compound; symmetry; system; theory; remark; surface energy [J/m²]
rutile SnO2; P42/mnm; (101) surface, 8.0 Å film; DFT (PBEsol); -; 1.59
Ti3Ru2Cu; #123; (110)-oriented surface, 8.6 Å film; PET-OMAD-S (machine-learned potential); -; 2.10
PtNi3; #166; (10-10)-oriented surface, 5.3 Å film; BEEF-vdW; doubtful: it includes the strain energy of another functional's geometry; 1.90
Hf2V2C3; #12; (001)-oriented surface, 10.0 Å film; HSE06 hybrid DFT; doubtful: it includes the strain energy of another functional's geometry; 2.16
hexagonal C40 titanium disilicide; -; (0001)-oriented surface, 6.5 Å film; HSE03; doubtful: it includes the strain energy of another functional's geometry; 2.07
LaYRuCu; #216; (110)-oriented surface, 12.2 Å film; DFT (PBEsol); -; 1.03
Cs4ZnAs2; #166; (11-20)-oriented surface, 9.2 Å film; DFT (PBEsol); -; 0.25
AuAg; #164; (10-10)-oriented surface, 9.9 Å film; HSE06 hybrid DFT; doubtful: it includes the strain energy of another functional's geometry; 0.80
Ir2AuZn3; #123; (110)-oriented surface, 8.7 Å film; r2SCAN meta-GGA; -; 1.58
TaIr3; #166; (0001)-oriented surface, 17.8 Å film; SevenNet-0 (machine-learned potential); -; 1.86
FePt4; #166; (10-11)-oriented surface, 9.4 Å film; MACE-MPA-0 (machine-learned potential); -; 2.01
Au8InSn2; #12; (001)-oriented surface, 6.4 Å film; vdW-DF; doubtful: it includes the strain energy of another functional's geometry; 0.63
La2CoPtGe4; #38; (110)-oriented surface, 7.6 Å film; DFT (PBEsol); -; 1.34
CoGa2; #139; (100)-oriented surface, 7.9 Å film; r2SCAN meta-GGA; -; 1.44
ZrTi2WN2; #38; (010)-oriented surface, 3.5 Å film; PET-OMAD-S (machine-learned potential); -; 2.16
MgOsO4; #65; (010)-oriented surface, 13.0 Å film; r2SCAN+D3(BJ); -; 1.02
Ti5Mn4Co; #123; (110)-oriented surface, 4.2 Å film; r2SCAN+rVV10; doubtful: it includes the strain energy of another functional's geometry; 2.22
ScAlGe; Cmcm; (100) surface, 3.9 Å film; DFT (PBEsol); -; 1.41
In2HfO5; #63; (001)-oriented surface, 16.1 Å film; MACE-MPA-0+D3(BJ) (machine-learned potential); -; 1.26
MgHf2Ir3; #123; (101)-oriented surface, 6.0 Å film; DFT-LDA; doubtful: it includes the strain energy of another functional's geometry; 2.84
Y6GaAs2; #189; (10-10)-oriented surface, 20.3 Å film; HISS; doubtful: it includes the strain energy of another functional's geometry; 0.61
ScZr2Ni2; P4/mbm; (100) surface, 3.6 Å film; MACE-MPA-0 (machine-learned potential); -; 1.70
Cs2K2OsO4; #12; (010)-oriented surface, 6.4 Å film; MACE-MPA-0 (machine-learned potential); -; 0.24
IrGaGe2; #63; (110)-oriented surface, 7.1 Å film; DFT (PBEsol); -; 1.38